DFT (LDA) run on zinc tungsten oxide (P2/c), +2.4% uniaxial deformation along [001], cell otherwise fixed finished: E(ε) − E(0) = 5.703 meV/atom, uniaxial stress (tension positive) = 7.027 GPa